Computed values

Compound & Symmetry & System & Theory & Remark & Result \\
\hline
monoclinic HfO2 & P21/c & Ba on Hf's site next to N on O's site, in its lowest form at each charge & HSE06 & not checked against measurements & V_rel (q = -1, E_F = VBM) 19.3 Å³; Ω_rel for q = -1 with E_F at the conduction-band minimum 19.2 Å³; ∂E^f/∂ε_biax, (001) plane, tensile ε > 0, q = -1, E_F = VBM -339 meV/%; strain coefficient of the formation energy for uniaxial stress along [100], tension positive, charge state q = -1, E_F = VBM -96 meV/% \\
unmodified AlN (101̄0) surface & - & ordered monolayer of the thiol C12H23F3S (R-SH → RS* + H*, R = 12,12,12-trifluorododecyl, H* on a surface anion), 2.59 molecules/nm², 2 per cell & optB88-vdW on rev-vdW-DF2 geometries & not checked against measurements & energy change per molecule on reaction of the gas with the uncoated surface (negative if energy is released) -4.38 eV \\